crystal  symmetry  theory  aggregate shear-wave velocity V_S [km/s]  Debye temperature from elastic constants [K]
monoclinic Tl2YBiS4  P2/m  PBEsol  1.981  222.6